r2SCAN+rVV10 gives jacobsite (Fe₂MnO₄) an energy of formation of -1.8 eV per atom. Measurements on Fe2MnO4 (Fd-3m) find a formation enthalpy of -1226 kJ/mol (cubic, 298 K).
r2SCAN gives tetragonal SrCu₂ intermetallic [I4₁/amd, #141] an energy of formation of 0.0 eV per atom.
r2SCAN predicts that tetragonal Hf₂RhAuSn₂ intermetallic [P4̄m2, #115] has an energy of formation of -0.7 eV per atom.
r2SCAN predicts that orthorhombic Ba₂NO₃Ta [Cmc2₁, #36] has an energy of formation of -2.8 eV per atom.
r2SCAN predicts that monoclinic AgSTe [Cc, #9] has an energy of formation of 0.0 eV per atom.
r2SCAN gives monoclinic manganese iron boride Mn₃FeB₄ [Pm, #6] an energy of formation of -0.4 eV per atom.
PBE predicts that tetragonal CsBi intermetallic [P4₁, #76] has an energy of formation of -0.4 eV per atom.
r2SCAN predicts that Sr4Cu2S3 [P-3m1] has an energy of formation of -1.6 eV per atom.
r2SCAN predicts that tetragonal lutetium uranium oxide LuUO₄ [P4/mbm, #127] has an energy of formation of -3.8 eV per atom.
r2SCAN+rVV10 predicts that rhombohedral lithium barium copper selenide Li₃BaCuSe₃ [R3m, #160] has an energy of formation of -1.4 eV per atom.
r2SCAN predicts that tetragonal strontium iron ruthenium oxide Sr₃Fe₂RuO₉ [P4/mmm, #123] has an energy of formation of -2.2 eV per atom.
PBE gives K2Ca(CO3)2 [R-3m] an energy of formation of -2.0 eV per atom.
PBE predicts that TbMgPd [P-62m] has an energy of formation of -0.7 eV per atom.
PBEsol gives monoclinic Bi₄O₅Se [C2/m, #12] an energy of formation of -1.1 eV per atom.
r2SCAN gives trigonal O₂SeTh₂ [P3̄m1, #164] an energy of formation of -3.2 eV per atom.
r2SCAN predicts that orthorhombic calcium cobalt nickel phosphide CaCo₂Ni₃P₃ [Cmcm, #63] has an energy of formation of -0.7 eV per atom.
r2SCAN+rVV10 predicts that orthorhombic NbNiAl intermetallic [Cmcm, #63] has an energy of formation of -0.5 eV per atom.
r2SCAN gives rhombohedral Li₃Ga₇ intermetallic [R3̄m, #166] an energy of formation of -0.2 eV per atom.
r2SCAN predicts that cubic GdAu₂Cd intermetallic [Fm3̄m, #225] has an energy of formation of -0.7 eV per atom.
r2SCAN gives CsRbPa2Se6 [Fm-3m] an energy of formation of -1.6 eV per atom.
r2SCAN+rVV10 gives FeOBr [Pmmn] an energy of formation of -1.2 eV per atom.
r2SCAN+U gives KMn(SO4)2 [C2/m] an energy of formation of -1.8 eV per atom.
r2SCAN predicts that γ-BrCu [F4̄3m, #216] has an energy of formation of -0.3 eV per atom. As measured, it has a formation enthalpy of -25 kcal/mol, or -0.542 eV/atom (298 K).
r2SCAN predicts that tetragonal manganese cobalt nickel antimonide Mn₂CoNiSb₂ [P4̄m2, #115] has an energy of formation of -0.3 eV per atom.